First-principles data

At the r²SCAN+SOC level, a neutral vacant Pd site (next to 3 Tl and 6 Y) in YPdTl intermetallic in No. 157 (27-atom cell, from the pure elements) (remark: doubtful: it includes the strain energy of another functional's geometry) shows an energy of formation of 1.8 eV.
According to GGA-PBEsol, a neutral Ti-on-Si antisite defect in TiRuSi (titanium ruthenium silicide) in No. 62 (24-atom cell, from the pure elements) has an energy of formation of 2.1 eV.
According to r²SCAN+rVV10, a neutral Ga vacancy in Sc2NiGa in P4/mmm (32-atom cell, from the pure elements) has an energy of formation of 1.8 eV.
According to PET-MAD-S 1.6 (machine-learned potential), a neutral La-on-Ga antisite defect (4-fold site) in La2Ir4CuGa3 intermetallic in No. 115 (30-atom cell, from the pure elements) has an energy of formation of 0.6 eV.
According to DFT-LDA, a neutral vacant Al site (next to 4 P) in Al2Ga2P3As in No. 156 (32-atom cell, from the pure elements) (remark: doubtful: it includes the strain energy of another functional's geometry) has an energy of formation of 4.8 eV.
According to BEEF-vdW, a neutral Ni-on-Mn antisite in Mn2Fe5Ni3 in P2/m (40-atom cell, from the pure elements) (remark: doubtful: it includes the strain energy of another functional's geometry) has an energy of formation of -0.7 eV.
According to r²SCAN+D4, a neutral Cl-on-Br antisite defect (site 1 of 2) in SbBrCl3 in No. 1 (30-atom cell, from the pure elements) has an energy of formation of -0.3 eV.
According to GGA-PBEsol, a neutral Si interstitial in langasite-type Ba3Fe3Si2TaO14 (46-atom cell, from the pure elements) (remark: not the ground state) has an energy of formation of -2.1 eV.